gaseous AlH2(vinyl)⁺, doublet, cation of: dihydrido(vinyl)aluminium; ωB97X-D3(BJ); Al Hirshfeld charge 0.72 e; Hirshfeld charge on each terminal H atom bonded to the central Al -0.10 e; Hirshfeld partial charge on the CH=CH2 group 0.47 e; unpaired spin population on aluminum from Hirshfeld analysis 0.10; Hirshfeld spin on each terminal H bound directly to the central Al 0.03; Hirshfeld spin population on the ethenyl ligand 0.88
gaseous CFBr2I, name: dibromofluoroiodomethane; r2SCAN-D4//ωB97X-D3(BJ) (remark: not checked against measurements); vertical first electron affinity 1.01 eV; adiabatic electron affinity (AEA) 2.02 eV; anion vertical electron detachment energy (VEDE) 2.77 eV
gas-phase dissociative ionization e⁻ + As(iPr)Cl2 → AsCl2 + iPr⁺ + 2 e⁻; CCSD(T)//ωB97X-D3(BJ) (remark: not checked against measurements); thermochemical threshold Eth(0 K) 9.98 eV
a-InGaZnO4 at a low density of 5.24 g/cm³, O atom (bonded to 2 In, 1 Ga and 1 Zn at 1.94 to 2.28 Å), defect-free quenched configuration #2; HSE06 on r2SCAN geometries (remark: such values missed their lab check; a learned potential made the glass); electric quadrupole coupling constant C_Q of the O-17 nucleus 2.55 MHz
a-InGaZnO (In:Ga:Zn = 5:1:3), Zn atom (bonded to 4 O; 3.96 Å from the defect) at interstitial H (charge -1; as H on metal; nearest metals Zn at 1.7 Å, In at 1.8 Å, Zn at 2.6 Å, Zn at 3.1 Å and Ga at 3.2 Å); HSE06 on r2SCAN geometries (remark: such values missed their lab check; a learned potential made the glass; usually not the lowest form at this charge); ⁶⁷Zn NQCC (C_Q) 44.3 MHz
OH/NH-covered β-Si3N4(0001), with 6.0 OH nm⁻² and 6.0 NH nm⁻², reaction O-[C3H9Si]* + HfCl4 → O-HfCl3* + [C3H9Si]Cl at a full inhibitor layer of (dimethylamino)trimethylsilane (bound by SiMe3(NMe2) + H* → SiC3H9* + C2H7N; 2.0 per nm²), less one molecule per cell,, surface cell area 1.50 nm², p = 10 Pa; transition-state theory on optB88-vdW//r2SCAN+rVV10 (remark: not checked against measurements; the slab has a lower form; with estimated vibrations); log10 of net reaction events per site per second at 150 °C, disregarding competing reactions -28.5; log10 of net reaction events per site per second at 250 °C, disregarding competing reactions -20.5; log10 of net reaction events per site per second at 350 °C, disregarding competing reactions -15.2
on-surface decomposition Al(N(CH3)2)* → Al* + N(CH3)2* over Al/Ir-terminated IrAl(110); rev-vdW-DF2 (remark: this method missed its lab check); ETS − EIS, with the adsorbed reactant as initial state 1.30 eV
Ru(0001), with a quarter layer of O in hcp hollows (2×2), C atom (bonded to H, 2 C and Co, and to Ru of the surface) of intact adsorbed CoCp2, coverage 0.99 per nm²; PBEsol ΔSCF on r2SCAN+rVV10 geometries (remark: not checked against measurements); ΔEB(C 1s) relative to C bound to 4 H in CH4(g), with the adsorbate-free work function φ added to the Fermi-referenced EB -0.52 eV
TiO2/SiO2 superlattice (rutile phase, (001) stacking), P-421m phase, 2/2 cation-layer periodicity, no external stress, ideal rutile frame with a ≤ b; r2SCAN+rVV10 (remark: not checked against measurements); cell length a 4.359 Å; lattice constant b 4.359 Å; c lattice parameter 2.843 Å; cell volume divided by the number of formula units 27.01 Å3
the gas-phase reaction CH2Br2 → CH2Br + Br; a collision-limit estimate on r2SCAN-D4//PBE0-D3(BJ) (remark: not checked against measurements); log10 of an upper bound on the high-pressure rate constant in s⁻¹ at 200 °C -11.1; log10 of an upper bound on the high-pressure rate constant in s⁻¹ at 300 °C -6.1; log10 of an upper bound on the high-pressure rate constant in s⁻¹ at 400 °C -2.6
OH-terminated amorphous SiO2 (4.1 OH nm⁻²), reaction O-H* + WCl5 → O-WCl4* + HCl at a full inhibitor layer of acetic acid (bound by AcOH + OH* → C2H3O2* + H2O; 3.4 per nm²), surface cell area 1.45 nm², p = 10 Pa; transition-state theory on r2SCAN+rVV10 (remark: not checked against measurements; one patch of a glass that a learned potential made; the slab has a lower form; with estimated vibrations); base-10 logarithm of the Arrhenius A factor for reaction from the adsorbed precursor state in s⁻¹ at 400 °C 13.2; log10 of the forward rate constant from the adsorbed state (s⁻¹) at 400 °C -6.6
parallel bilayer of HfSe2 on GaSe with its upper layer shifted 5/6 of the cell's long diagonal from AbbA AbC stacking, sites lettered from the bottom, anions in capitals, strained to a common lattice, AbbA BcA is at 1/3; r2SCAN+rVV10 (remark: not checked against measurements); stacking energy relative to AbbA BcA 48.13 meV per unit cell; interlayer spacing d (between the facing atomic planes) 3.582 Å; change in electrostatic potential from the bottom vacuum to the top vacuum -69.2 mV
Si_W in a-W36Si14N50, site average; PBEsol on r2SCAN geometries (remark: not checked against measurements; a learned potential made the glass; the glass settled further at some sites); energy of substitution with Si and W chemical potentials taken from the bulk elements -0.28 eV
Ir(acac)3 adsorbed on Ir(111) precovered with 1.9 acac per nm², 1.61 nm² cell, acac: acetylacetonate; r2SCAN+rVV10//rev-vdW-DF2 (remark: the same calculation in rev-vdW-DF2 missed its lab check on clean surfaces; it binds differently on the clean surface); coverage-induced change in adsorption energy from the clean surface (positive if weaker) 1.72 eV
the gas-phase ion-pair formation e⁻ + SiHCl → SiH⁺ + Cl⁻ + e⁻; r2SCAN-D4//ωB97X-D3(BJ) (remark: not checked against measurements); thermochemical threshold Eth(0 K) 9.04 eV
the reaction AlH(Cp)* → Al(Cp)* + H* on Al-terminated Al3Ta(110); optB88-vdW//rev-vdW-DF2 (remark: this method puts whole depositions too far uphill); reaction energy with each species adsorbed separately 0.58 eV